Computed values

When a sheet of Sn2TaS6 [C2/m] (1 layer thick) is calculated with BEEF-vdW, the E_vac − EF is 5.74 eV.

When the (10-10) surface of LaCu3Ge2 [P63/mmc] (7.1 Å film) is calculated with HSE12, the E_vac − EF is 3.54 eV.

We ran HSE06 hybrid DFT on the ZnPt4Sc5 (110) surface [P4/mmm] (thickness t = 9.4 Å) and found that its E_vac − EF is 3.73 eV.

We ran HSE06 hybrid DFT on the Ga2Zn2Pt2Sc (0001) surface [R-3m] (thickness t = 13.8 Å) and found that its E_vac − EF is 3.79 eV.

We ran r2SCAN meta-GGA on a (110) film of NiFeTi4 (≈8 Å thick, Fe → Cu substitution at the outermost Fe sites) and found that its E_vac − EF is 4.15 eV.

When a sheet of NbAsSe5 [P2_1/m] (2 layers thick) is calculated with r2SCAN meta-GGA, the E_vac − EF is 4.79 eV.

We ran rev-vdW-DF2 on the SnCu2Sr (10-10) surface [P6_3/mmc] (thickness t = 7.6 Å) and found that its E_vac − EF is 3.45 eV.

When a (110) film of Au4Si (with a thickness of about 8 Å) is calculated with optB88-vdW (remark: doubtful), the E_vac − EF is 4.86 eV.

When a (11-20) film of Ti2O3 (titanium sesquioxide) (with a thickness of about 8 Å) is calculated with DFT (PBEsol), the E_vac − EF is 3.80 eV.

We ran HISS on the (100) surface of Ag7Cu2 [P-1] (4.8 Å film) (remark: doubtful: a label or description may not fit the structure that was computed) and found that its E_vac − EF is 3.91 eV.

When the Cu4Ag (101) surface [P4/mmm] (thickness t = 10.6 Å) is calculated with DFT-LDA, the E_vac − EF is 4.80 eV.

When a sheet of SnB2O3F2 [P31m] (2 layers thick) is calculated with optB86b-vdW (remark: doubtful), the E_vac − EF is 10.52 eV.

When the Co4Rh (001) surface [I4/mmm] (thickness t = 8.7 Å) is calculated with PBEsol+SOC, the E_vac − EF is 4.58 eV.

We ran HSE06 hybrid DFT on the N_{Se} defect (site 4 of 5) in a sheet of ordered PtS0.75Se1.25 (10% N-doped) (remark: doubtful) and found that its E_vac − EF is 5.44 eV.

When the (110) surface of TiNbSi4 [C2/m] (10.2 Å film) is calculated with MS-PBEl, the E_vac − EF is 3.48 eV.

We ran r2SCAN+SOC on a (10-10)-oriented surface of TaAs (tantalum arsenide) [P6_3/mmc] (thickness t = 17.3 Å) and found that its E_vac − EF is 4.45 eV.

When the NbHf2CN2 (110) surface [I4mm] (thickness t = 11.2 Å) is calculated with rMS-RPBEl, the E_vac − EF is 2.51 eV.

When the Pt2MnZr (100) surface [I4/mmm] (thickness t = 8.0 Å) is calculated with HSE06 hybrid DFT, the E_vac − EF is 4.10 eV.

We ran optPBE-vdW on the Y5LaSb6 (010) surface [C2/m] (thickness t = 19.6 Å) and found that its E_vac − EF is 4.17 eV.

When the (100) surface of BaPtGa3 [I4mm] (13.4 Å film) is calculated with r2SCAN+D3(BJ)+SOC, the E_vac − EF is 3.47 eV.

When a (001) film of YS (yttrium monosulfide) (≈11 Å thick, Y → Gd substitution at the outermost Y sites) is calculated with DFT (PBEsol), the E_vac − EF is 2.32 eV.

We ran DFT-LDA on a (10-10) film of AlCo3Sc2 (about 9 Å thick, orientation given in the ordered crystal's axes, with iridium in place of the outermost cobalt) (remark: doubtful) and found that its E_vac − EF is 3.30 eV.

We ran DFT (PBEsol) on the ordered Ba0.75Sr0.25 (100) surface [C2/m] (thickness t = 15.3 Å) and found that its E_vac − EF is 2.40 eV.

When the Pt4Mo5 (110) surface [I4/mmm] (thickness t = 11.8 Å) is calculated with DFT (PBEsol), the E_vac − EF is 4.64 eV.

We ran r2SCAN meta-GGA on a (001) film of CaRhSn2 (about 15 Å thick, with Pb for the outermost Sn) and found that its E_vac − EF is 3.83 eV.

When the Ti2ScSb (110) surface [Cmcm] (thickness t = 7.8 Å) is calculated with DFT (PBEsol), the E_vac − EF is 3.64 eV.

When the GaAuMg2Sr (100) surface [I4mm] (thickness t = 6.6 Å) is calculated with HSE06 hybrid DFT, the E_vac − EF is 3.23 eV.

When the NiGeP3 (010) surface [Cc] (thickness t = 5.3 Å) is calculated with r2SCAN+rVV10, the E_vac − EF is 4.66 eV.

When the Al2Cu2Ag3 (11-20) surface [R3m] (thickness t = 7.0 Å) is calculated with DFT (PBEsol), the E_vac − EF is 4.33 eV.

When the Ga2Ta4C (100) surface [Pbam] (thickness t = 3.6 Å) is calculated with DFT (PBEsol), the E_vac − EF is 4.16 eV.

When a sheet of MoNbS3Se [Pm] (1 layer thick) is calculated with TM (remark: doubtful), the E_vac − EF is 5.82 eV.

We ran DFT (PBEsol) on the SnNi2 (10-10) surface [P6_3/mmc] (thickness t = 11.0 Å) and found that its E_vac − EF is 4.73 eV.